First-principles data

When a (11-20)-oriented film of Zr3C (about 8 Å thick, with Ta for the outermost Zr) is calculated with HSE, the E_vac − EF is 3.48 eV.

We ran GGA-PBEsol on a (100) film of Pt2AgZn2 (about 7 Å thick (on the ordered crystal's own axes), with Rh for the outermost Pt) and found that its E_vac − EF is 4.49 eV.